Simulation summary

Calculations on a 2D form of triclinic PtTeCl₂ (space group P1̄) (4-layer-thick film) with r2SCAN yield an electron affinity of 5.62 eV.
With PBEsol, we obtain for monoclinic AuInTe₂(100) (space group P2₁) (t_film = 20.5 Å) a specific surface energy of 0.10 J/m^2.
With PBEsol, we obtain for tetragonal CaMgW₂O₈ (space group I4̄) (remark: doubtful) an electron effective mass of 2.45 mₑ.
With PBEsol, we obtain for tetragonal PdFeOTe(101) (space group P4/nmm) (t_film = 10.5 Å) a distance between the top and bottom atomic planes of the slab of 10.15 angstrom and a smallest interatomic separation of 1.885 angstrom.